Computed values

formula, symmetry, case, theory, result, experimental value
Zn₂Cd₄Ca, #139, -, HISS, volume per atom 21.1 Å^3/atom, -
Zn₅HgCdS₇, #160, -, HSE06, CBM effective mass 0.19 m_e, -
MgSe, P42/mnm, at 3 GPa, PET-OMAD-S (machine-learned potential), volume per atom 25.2 Å^3/atom, -
Mo2RuNi, Pmmm, -, r²SCAN, volume per atom 13.8 Å^3/atom, -
InGa₃N₄, #160, -, r2SCAN+D3(BJ)-ATM, volume per atom 12.3 Å^3/atom, -
Cd₂CaRb₂O₄, #12, -, HSE06, theoretical Eg 2.54 eV, -
β-BeO, -, -, SOGGA11-X, theoretical Eg 11.50 eV, BeO (P63mc): band gap 10.6 eV
Nb₂Hf, #187, -, SCAN, formation enthalpy 0.20 eV atom⁻¹, -
CeNa₂CsCl₆, #146, -, PBE0, magnetization M 0.10 μ_B/atom, -
NbRuCN, #38, -, HSE06, DOS within ~0.2 eV of EF 0.395 states/eV per atom, -
Zn₂GeTe₄, #121, "uniaxial strain ∥ [100]: +1.5%, transverse dimensions constant", B3PW91, theoretical minimum direct band gap 2.121 eV, -
Al₃Ge, #221, -, HSE12, theoretical Eg 0.00 eV, -